Simulation summary

Calculations on a monoclinic P21/c Hf$_{0.5}$Zr$_{0.5}$O$_2$ (001) film sandwiched between short-circuited Pt(110) electrodes (8 cation planes thick, ordered alloy, clamped to the polar phase's lattice, twofold axis a along the polar phase's long axis, fcc Pt strained to fit the film, abrupt single-domain model, at the narrower of its two interfaces) with r2SCAN+rVV10 (remark: not checked against measurements; the electrode is strained by up to 5.7%; an electrode reconstructed) yield an interfacial Hf–Pt contact density (Hf in the film, Pt in the electrode) of 12.6 per nm², a shortest Hf(film)–Pt(electrode) distance of 2.79 Å and a mean interfacial bond length between film Hf and electrode Pt of 3.21 Å.